* amorphous phase of InGaZnO4 (270 K/ps quench), O atom (bonded to 1 In and 3 Zn; 2.85 Å from the defect) at interstitial H (charge +1; as a hydroxyl; nearest metals Ga at 2.4 Å, Zn at 2.4 Å, Zn at 2.6 Å, Zn at 2.9 Å and Zn at 3.2 Å): HSE06 on r2SCAN geometries (remark: such values missed their lab check; a learned potential made the glass) ¹⁷O quadrupole coupling C_Q (eQV_zz/h) 1.13 MHz
* amorphous multicomponent oxide with In, Ga and Zn cations in a mole ratio of 2:1:1, O atom (bonded to 2 In, 1 Ga and 1 Zn; 3.46 Å from the defect) at an O vacancy holding one H (charge +1; as H on metal; the missing O was bonded to 3 In and 1 Zn; nearest metals In at 1.9 Å, In at 2.2 Å, In at 2.3 Å, Ga at 3.5 Å and Zn at 3.5 Å): LAK on r2SCAN geometries (remark: such values missed their lab check; a learned potential made the glass; includes a lasting rearrangement of the glass) ¹⁷O quadrupole coupling C_Q (eQV_zz/h) 1.33 MHz
* non-crystalline In2O3, O atom (bonded to 4 In at 2.09 to 2.33 Å), pristine, quenched model 3: LAK on r2SCAN geometries (remark: such values missed their lab check; a learned potential made the glass) ¹⁷O quadrupole coupling C_Q (eQV_zz/h) -1.50 MHz
* amorphous multicomponent oxide with In, Ga and Zn cations in a mole ratio of 3:1:2, O atom (bonded to 2 In and 1 Zn; to 2 In and 2 Zn without the defect; 3.08 Å from the defect) at an O vacancy (charge +2; the missing O was bonded to 2 In and 1 Ga; nearest metals In at 2.2 Å, In at 2.5 Å, Ga at 3.0 Å, Ga at 3.1 Å and In at 3.3 Å): DFT (r2SCAN) (remark: such values missed their lab check; a learned potential made the glass; includes a lasting rearrangement of the glass; the sign means little, as η is near 1) ¹⁷O quadrupole coupling C_Q (eQV_zz/h) -4.25 MHz, ηQ 0.92
* amorphous In-Ga oxide (In:Ga = 3:1), O atom (bonded to 4 In; 2.94 Å from the defect) at interstitial H (charge -1; as a hydroxyl; nearest metals In at 2.7 Å, In at 2.7 Å, In at 2.7 Å, In at 2.8 Å and In at 2.9 Å): LAK on r2SCAN geometries (remark: such values missed their lab check; a learned potential made the glass; it may ionize in a larger cell; metals trap two of the electrons, and in HSE06 such forms are almost never as stable as charge +1) ¹⁷O quadrupole coupling C_Q (eQV_zz/h) 2.82 MHz
* amorphous multicomponent oxide with In, Ga and Zn cations in a mole ratio of 3:1:1, O atom (bonded to 4 In; 3.51 Å from the defect) at interstitial H (charge -1; as a hydroxyl; nearest metals In at 2.5 Å, Zn at 2.7 Å, In at 2.7 Å, In at 2.8 Å and In at 3.1 Å): HSE06 on r2SCAN geometries (remark: such values missed their lab check; a learned potential made the glass; it may ionize in a larger cell; metals trap two of the electrons, and in HSE06 such forms are almost never as stable as charge +1; includes a lasting rearrangement of the glass) ¹⁷O quadrupole coupling C_Q (eQV_zz/h) -2.94 MHz